phonons at Γ and the response to a field (r²SCAN+rVV10) run on tetragonal InTlTe2, temperature: 300, carriers: electrons, doping: 19 finished: polar phonon's effective energy = 9 meV
phonons at Γ and the response to a field (r²SCAN+rVV10) run on AuBI4 [P-42c], temperature: 300, bands: hse06, carriers: holes, doping: 19 finished: polar phonon's effective energy = 6 meV
phonons at Γ and the response to a field (r²SCAN+D4) run on SiHI [P21/m], temperature: 300, carriers: holes, doping: 19 finished: polar phonon's effective energy = 7 meV